DFT results

Mg2ZrRh (I4/mmm), (100) surface, 10.7 Å film by PBEsol → DOS near E$_F$ (about ±0.2 eV) 0.735 states/eV per atom
Sr2PdAg (Fm-3m) by mTASK → DOS near E$_F$ (about ±0.2 eV) 0.481 states/eV per atom, mean Fermi velocity ⟨v$_F$⟩ 6.840 10⁵ m/s
ordered Hf$_{0.2}$Ti$_{0.8}$C(100) (C2/m), 8.9 Å thick film by rev-vdW-DF2 → DOS near E$_F$ (about ±0.2 eV) 0.540 states/eV per atom
UTcC$_2$(001) (Pnma), 5.5 Å thick film by HSE06 → DOS near E$_F$ (about ±0.2 eV) 0.538 states/eV per atom
Mg3WRh4 (I4/mmm), (100) surface, 8.7 Å film by r2SCAN → DOS near E$_F$ (about ±0.2 eV) 0.460 states/eV per atom
CuAl$_2$Se$_4$(101) (I$\bar{4}$2m), 9.5 Å thick film by optB86b-vdW → DOS near E$_F$ (about ±0.2 eV) 0.782 states/eV per atom
La$_2$C$_2$O(010) (C2/c), 8.6 Å thick film by PBEsol → DOS near E$_F$ (about ±0.2 eV) 0.277 states/eV per atom
TiNb$_2$Ga$_2$ (P4/mbm) by PBEsol → DOS near E$_F$ (about ±0.2 eV) 0.786 states/eV per atom, arithmetic mean of the Voigt and Reuss shear moduli 104.9 GPa, Young's modulus (Voigt–Reuss–Hill average) 259.8 GPa, elastic tensor component C$_{11}$ 287.2 GPa, elastic tensor component C$_{12}$ 90.48 GPa, elastic tensor component C$_{13}$ 118.2 GPa